Computed values

Task: estimate the r2SCAN+U result for Mn₂Rh₂O₇ (#227).
Answer: shortest Rh–O distance 1.94 Å and shortest Mn–O distance 2.11 Å

Task: estimate the r2SCAN+rVV10 result for K₂Gd₂Sb₂Se₉ (#12).
Answer: Se–Se nearest-neighbor distance 2.40 Å, shortest Sb–Se distance 2.61 Å, shortest Gd–Se distance 2.91 Å and shortest K–Se distance 3.28 Å

Q: What does r2SCAN meta-GGA give for SrGe₅ (#74)?
A: The Ge–Ge nearest-neighbor distance is 2.57 Å and the shortest Sr–Ge distance is 3.21 Å.

Q: What does r2SCAN meta-GGA give for Ag2Ga2Bi (P4/mbm)?
A: The shortest Ag–Ga distance is 2.81 Å and the shortest Ag–Bi distance is 3.14 Å.

Task: estimate the r2SCAN meta-GGA result for calcium fluoroberyllate (#88).
Answer: shortest Be–F distance 1.56 Å and shortest Ca–F distance 2.34 Å

Q: What does r2SCAN+rVV10 give for C₄H₁₂O₁₀Sr (#2)?
A: The shortest H–O distance is 0.97 Å, the shortest H–C distance is 1.10 Å, the shortest C–O distance is 1.25 Å and the shortest Sr–O distance is 2.54 Å.

Task: estimate the r2SCAN meta-GGA result for Pt5Cu (C2/m).
Answer: shortest Pt–Cu distance 2.70 Å and Pt–Pt nearest-neighbor distance 2.71 Å

Task: estimate the r2SCAN meta-GGA result for ThScZn2Ga2 (P-3m1).
Answer: shortest Zn–Ga distance 2.50 Å, shortest Sc–Zn distance 2.89 Å and shortest Th–Ga distance 3.21 Å